When an m-ZrO2 (-111) slab in vacuum (P21/c, 6 cation layers) (bare, doped with 1 Mg for Zr and 1 O vacancy per 44 Å² cell, dopants in the second cation layer) is calculated with r2SCAN on r2SCAN+rVV10 geometries (remark: the same calculation in r2SCAN+rVV10 missed its lab check; includes a move of the O vacancy to the surface), the magnesium segregation energy relative to the mid-slab position, negative values favorable is -0.659 eV per Mg. When a free-standing (-111) film of 6 cation layers cut from monoclinic (P21/c) Hf0.5Zr0.5O2 (Hf and Zr in alternate planes, bare, doped with 1 Mg for Hf and 1 O vacancy per 44 Å² cell, dopants in the outermost cation layer) is calculated with r2SCAN on r2SCAN+rVV10 geometries (remark: the same calculation in r2SCAN+rVV10 missed its lab check), the magnesium segregation energy relative to the mid-slab position, negative values favorable is -1.665 eV per Mg.